Calculated properties

We ran PBEsol on r²SCAN geometries on a silver-for-nickel substitution in nickel monosilicide (NiSi) in Pnma (chemical-potential range limited by precipitation of the pure elements or by vacancies forming spontaneously, without other compounds as competing phases) (remark: not checked against measurements) and found that its Ag impurity formation energy in the Ni-rich limit, referenced to bulk Ag is 2.43 eV and its Ag impurity formation energy in the Si-rich limit, referenced to bulk Ag is 1.25 eV.